First-principles data

- NTi (space group Fm$\bar{3}$m, #225), ordered alloy with vanadium at a site fraction x = 1/8 on the titanium sublattice, neutral Ti7VN8 cell of symmetry Fm-3m: r2SCAN (remark: good to about 1 Å³) volume change per V atom relative to the pure host -0.7 Å³
- free-standing (001) slab of polar orthorhombic (Pca21) ZrO$_2$ with 8 cation layers, polar axis c, 1×2 cell, with 1 × (O²⁻ added on the positive face and O²⁻ taken off on the negative face) per 53 Å² cell: LDA on r2SCAN+rVV10 geometries (remark: not checked against measurements; rough, as the bare film leaves this phase) total-energy difference from the pristine slab per charge pair introduced at the surfaces (negative = stabilizing) 2.679 eV
- 3C-CSi, Mg on the C site, neutral, Mg relaxed off the site, like an interstitial beside a vacancy: PBEsol (partly with r2SCAN force constants) + T-matrix (remark: not checked against measurements; from a small supercell, whose images affect the defect strongly) lowest phonon scattering resonance frequency (sharp or broad) from phase-shift analysis 4.4 THz
- N on O's site near the interface of amorphous SiO2 on amorphous InGaZnO4, 1.1 Å into the amorphous InGaZnO4 from interface 2: HSE06 (remark: one site in one model; a metastable level; this method missed its lab check) ε(0/-1) − E$_{VBM}$, a-InGaZnO$_4$ 1.31 eV
- bare MgO(100), ordered monolayer of the alcohol C8H18O (R-OH → RO* + H*, R = octyl, H* on a surface anion), 4.55 molecules per nm², 2 per cell: BEEF-vdW on rev-vdW-DF2 geometries (remark: this kind of calculation missed its lab check; such changes were mostly too negative; protons moved, so the layer isn't quite the equation's product) surface-dipole contribution to the work function change on coating (vacuum-level step, no band bending) 0.10 eV
- Ta (space group Im-3m), Ar migration by the interstitial mechanism, under 1 bar of Ar, as if the solution stayed dilute and no compound formed: r2SCAN + harmonic transition-state theory (remark: not checked against measurements) base-10 logarithm of the permeability in atoms per meter per second at 100 °C -110.4, base-10 logarithm of the permeability in atoms per meter per second at 400 °C -54.4, base-10 logarithm of the permeability in atoms per meter per second at 800 °C -28.4
- wurtzite AlN, Ge on the Al site neighboring Ge on the Al site, charge +1, spin 1/2, about Cs symmetry, nucleus: Al with 4 N at 1.88 to 1.90 Å, 6.23 Å from the atom with the most spin, mean of 2 alike: DD-PBE0 on HSE06 geometries (remark: this charge is never the stable one) e²qQ/h of ²⁷Al 1.85 MHz, N↑ − N↓ in the atom's Voronoi cell 0.003 electrons
- gaseous MoO(Me-amd), name: (N,N'-dimethylacetamidinato)oxomolybdenum: binary-encounter-Bethe (BEB) theory on G0W0 levels//ωB97X-D3(BJ) (remark: not checked against measurements) Maxwellian electron-impact ionization rate coefficient at T$_e$ = 2 eV 1.3e-15 m³/s, Maxwellian electron-impact ionization rate coefficient at T$_e$ = 3 eV 7.3e-15 m³/s, Maxwellian electron-impact ionization rate coefficient at T$_e$ = 5 eV 3.7e-14 m³/s, Maxwellian electron-impact ionization rate coefficient at T$_e$ = 10 eV 1.7e-13 m³/s
- TS for the homogeneous vapor-phase exchange of ligands that converts TaF$_5$ and In(CH$_3$)$_3$ into Ta(CH$_3$)F$_4$ and In(CH$_3$)$_2$F, singlet path, step 2 of 2: ωB97X-D3(BJ) imaginary frequency magnitude 81 1/cm, sum of Hirshfeld charges on the atoms of the first reactant -0.30 e
- AlCTa$_2$ (space group P6$_3$/mmc, #194), Ti$_\text{i}$ diffusion: RPBE on r2SCAN geometries (remark: not checked against measurements; a lower, disordered structure isn't counted; a lower resting form isn't counted) migration energy in the (001) plane 0.99 eV, solution energy at the highest saddle point, relative to bulk Ti 3.38 eV
- O_i near the Al$_2$O$_3$/GaN(0001) interface, 2.2 Å into the GaN from interface 1, the Ga face, (0001), of GaN against Al2O3, bonded to 4 Ga at charge +2, bonded to 3 Ga at charge -2: r2SCAN (remark: one site in one model; not converged with the cell's size; the same calculation in HSE06 missed its lab check) spacing of the (q/q−1) and (q+1/q) charge transition levels, U_eff = ε(q/q−1) − ε(q+1/q), at q = -1 -1.17 eV
- reaction Ir(hfac)(CO)2* + H* → Ir(CO)2* + Hhfac* on Ir(100), Hhfac: hexafluoroacetylacetone (enol), hfac: hexafluoroacetylacetonate: RPBE//rev-vdW-DF2 (remark: this method puts whole depositions too far uphill) Δ$_r$E for separately adsorbed species -0.65 eV
- Ba/Nb co-doped tetragonal HfO$_2$ (P42/nmc) with 6.25% Ba and 12.5% Nb on the cation sites, stress-free, one quasi-random Hf26Nb4Ba2O64 cell: PBEsol (remark: not checked against measurements; the tetragonal cell is distorted, and is tetragonal only on average; the cell is held, and may deform if free) mean optical dielectric constant 5.22
- clean Ge(100)-p(2×2) surface with asymmetric dimers, intact adsorbed trisilylamine, coverage 0.78 per nm²: r2SCAN on r2SCAN+rVV10 geometries (remark: at best metastable, as a reacted form is lower) vacuum level with the adsorbate relative to that of the adsorbate-free surface -0.65 eV
- gaseous In(EtCp)Me, name: (ethylcyclopentadienyl)(methyl)indium: binary-encounter-Bethe (BEB) theory on Hartree-Fock orbitals with an ωB97M-V threshold (remark: this method missed its lab check) peak value of the total electron ionisation cross-section Q$_{ion}$ 23.7 Å²
- NiAl (CsCl-type) Σ9[1$\bar{1}$0](221) STGB with Mo on Al sites, 1.35 solute atoms per nm²: r2SCAN (remark: a lower structure may exist) closest Mo-Ni approach 2.47 Å, closest Mo-Al approach 2.65 Å, Bader charge q$_B$ of the Mo impurity 0.16 e, change in grain boundary normal expansion with respect to the clean boundary -0.01 Å
- Si(100)-(2×1):H with one H bonded to each Si of every dimer, band of the N-C stretch of CH2 bonded to C and N (mixed with the N-C stretch of CH3 bonded to N; one mode per cell) at the reacting site after the step Si-H* + Hf(NEtMe)4 → Si-NEtMe* + HfH(NEtMe)3, 1.2 nm² cell: r2SCAN+rVV10 (remark: the product may have lower forms) ω$_{harm}$ 1179 1/cm, harmonic wavenumber with deuterium substituted for hydrogen 1173 1/cm
- InP (space group F$\bar{4}$3m, #216), O_P at the In-core Lomer edge dislocation, Burgers vector 1/2⟨110⟩, line along ⟨110⟩, glide plane (001), core structure: 5/7 ring, one defect per 16.7 Å of line: HSE06 on r2SCAN geometries (remark: the same calculation in r2SCAN missed its lab check in Si; includes the potential of a charged line, which depends on the cell; the crystal between the cell's cores is strongly sheared) defect–dislocation interaction energy, attraction counted as positive, Fermi energy 0.59 eV above the valence band edge 1.70 eV, defect–dislocation interaction energy, attraction counted as positive, Fermi energy 0.91 eV above the valence band edge 1.70 eV
- aqueous [Sc(C2O4)2(H2O)3]⁻, pentagonal bipyramidal, singlet, ligand bound by 4 carboxyl O; ligand, in any protonation state: oxalate: ωB97M-V/SMD//B3LYP-D4 with no outer waters minimum Wiberg bond order between Sc and a carboxyl O of the ligand 0.38, maximum bond order (Wiberg) between Sc and a coordinated carboxyl O 0.45, minimum Sc–water Wiberg bond order 0.30, largest Sc–O(water) Wiberg bond index 0.32
- α-quartz O$_2$Si, Si vacancy neighboring H at an interstitial site, in its lowest form at each charge: DD-r2SCAN (remark: depends on the cell's size; not checked against measurements) relaxation volume ΔV$_{rel}$ of the -1 charge state, Fermi energy at the valence band edge -39.5 Å³, defect relaxation volume in charge state -1 at E$_F$ = E$_{CBM}$ -60.1 Å³, ∂E^f/∂ε$_{biax}$, (001) plane, tensile ε > 0, q = -1, E$_F$ = VBM 81 meV/%, dE_f/dε for uniaxial stress ∥ [100] (ε > 0 in tension, q = -1, E$_F$ = E$_{VBM}$, min. over orientations) -36 meV/%, upper limit over orientations of the formation energy vs. tensile strain slope, uniaxial stress along [100], charge -1, Fermi energy at the valence band edge 74 meV/%
- a 6-atom Sb cluster on hydroxylated monoclinic HfO2(-111), with 2.3 terminal OH and 2.3 bridging OH per nm², lowest form found, unreacted with the surface: HSE06+D3(BJ)//r2SCAN+rVV10 (remark: the same calculation in r2SCAN+rVV10 missed its lab check) cluster binding energy per atom vs. separated adatoms on the surface (positive = bound) 1.51 eV, energy released per atom on forming the adsorbed cluster from free gas-phase atoms (positive if exothermic) 2.57 eV, reaction energy for dissociation into adsorbed fragments of 4 and 2 atoms 0.83 eV
- SiF$_4$* → SiF$_3$* + F* on Co/Si-terminated CoSi$_2$(110): r2SCAN+rVV10//rev-vdW-DF2 (remark: not checked against measurements) Δ$_r$E for separately adsorbed species -0.48 eV
- N_O point defect close to the interface of amorphous Al$_2$O$_3$ on amorphous InGaZn$_4$O$_7$, 2.2 Å into the amorphous InGaZn4O7 from interface 1: r2SCAN (remark: one site in one model; the glass itself may hold the carrier; includes a wider rearrangement of the stack; the same calculation in HSE06 missed its lab check) ε(+5/+4) − E$_{VBM}$, a-InGaZn$_4$O$_7$ 0.26 eV, ε(+4/0) − E$_{VBM}$, a-InGaZn$_4$O$_7$ 0.40 eV
- amorphous In-Ga-Zn oxide (In:Ga:Zn = 1:1:4), O atom (bonded to 1 In, 2 Ga and 1 Zn at 1.87 to 2.25 Å), defect-free, quenched sample 6: r2SCAN with semicore states (remark: such values missed their lab check; a learned potential made the glass) ¹⁷O C_Q 2.05 MHz
- nickel replacing one titanium atom 4.2 Å below the silicon-terminated (021) face of C49-TiSi$_2$, axes a < c < b: rev-vdW-DF2 (remark: this method missed its lab check on pure metals; the real surface would probably be partly covered by its own adatoms) Ni-for-Ti replacement energy (reference states: ferromagnetic solid for Ni, elemental solid for Ti) 2.54 eV, impurity segregation energy, E(this site) − E(same site type 4.5 Å deep) 0.07 eV
- amorphous phase of In-Ga-Zn-O with 5:1:6 cation stoichiometry, O atom (neighbours Zn at 1.99 Å (which has 4 O), Zn at 2.00 Å (5 O), Zn at 2.02 Å (5 O), In at 2.09 Å (2 O); 3.21 Å from the defect) at an O vacancy holding one H (charge 0; as H on metal; the missing O was bonded to 2 In and 2 Zn; nearest metals In at 1.6 Å, In at 2.1 Å, Zn at 2.3 Å, Zn at 3.1 Å and Zn at 3.5 Å): LAK on r2SCAN geometries (remark: a learned potential made the glass; it may ionize in a larger cell; this form is never the stable one in HSE06) l = 0 component of the spin population in the atom's PAW augmentation sphere 0.005 electrons, p contribution to the atom's net spin in its projector augmented-wave (PAW) sphere 0.061 electrons
- amorphous Ga-Zn oxide (Ga:Zn = 5:1), O atom (bonded to 3 Ga; to 4 Ga without the defect; 2.25 Å from the defect) at an O vacancy (charge +2; the missing O was bonded to 3 Ga; nearest metals Ga at 2.0 Å, Ga at 2.1 Å, Ga at 2.7 Å, Ga at 2.7 Å and Zn at 3.2 Å): LAK on r2SCAN geometries (remark: such values missed their lab check; a learned potential made the glass) ¹⁷O C_Q 4.83 MHz
- a single Sn adatom at a close-packed step of W(110): PBEsol total-energy difference, adatom at the base of the step minus adatom on the terrace -0.675 eV
- bond scission in SiI$_2$* yielding SiI* + I* on Si-terminated TaSi$_2$(10$\bar{1}$2) after adsorption of an additional 15.7 Si atoms nm⁻², 1.53 nm² cell: r2SCAN+rVV10//rev-vdW-DF2 (remark: the same calculation in rev-vdW-DF2 missed its lab check on clean surfaces' barriers; the barrier may be too high, as the path starts above the reactants' lowest state; counts from the reactant's rearranged layer; the top may be too high, as its layer is in a higher form than the reactant's; the layer is metastable; the clean surface's value is doubtful) transition-state destabilization relative to the clean surface, both energies referenced to the gas (positive = less stable) 0.18 eV
- non-crystalline Ga-Zn oxide of metal composition Ga:Zn = 1:5, defect-free: r2SCAN ΔSCF (remark: such values missed their lab check; a learned potential made the glass) shift of the mean binding-energy separation E$_B$(O 1s) − E$_B$(Ga 2p) from its crystalline β-Ga$_2$O$_3$ value, mean of 7 quenched samples -0.18 eV, Δ⟨BE(O 1s) − BE(Ga 2p)⟩ vs. crystalline β-Ga$_2$O$_3$, lowest of 7 quenched samples -0.28 eV, maximum over 7 quenched samples of the change in the average O 1s minus Ga 2p binding-energy separation relative to crystalline β-Ga$_2$O$_3$ -0.06 eV, sample-to-sample variation (1σ) of the shift in the average O 1s minus Ga 2p binding-energy separation for 7 quenched samples 0.07 eV, change in the average core-level binding-energy difference O 1s minus Zn 2p from crystalline ZnO, average of 7 quenched samples -0.30 eV, Δ⟨BE(O 1s) − BE(Zn 2p)⟩ vs crystalline ZnO, min over 7 quenched samples -0.42 eV
- non-crystalline In-Zn oxide of metal composition In:Zn = 1:3, O atom (neighbours Zn at 1.94 Å (which has 4 O), Zn at 1.96 Å (4 O), In at 2.10 Å (5 O), Zn at 2.15 Å (4 O)), defect-free, quenched sample 6, 1 eV broadening, energy scale calibrated to ZnO's measured peak: LAK with a full core hole on r2SCAN geometries (remark: such values missed their lab check; a learned potential made the glass) oxygen K-edge photoabsorption onset (defined by σ reaching 0.25 Mb) 531.77 eV, centroid energy of the O K-edge absorption spectrum between 528 and 548 eV 538.45 eV, energy position of peak 1 of 4 in the O K-edge X-ray absorption near-edge structure 534.7 eV, absorption peak position E$_{peak}$ at the O K edge (peak 2 of 4) 537.0 eV, position of the 3rd of 4 oxygen K-edge X-ray absorption peaks 541.1 eV, energy of the 4th of 4 peaks in the oxygen K-edge X-ray absorption spectrum 546.8 eV
- S$_2$Zr (space group P$\bar{3}$m1, #164), 1T polytype, in shear on (0001) along [-1100], other stresses relaxed: r2SCAN+rVV10 (remark: the indices depend on the axes' setting, which may be turned 180° about c from the usual one) relative volume change at 17.5% shear strain 5.3 %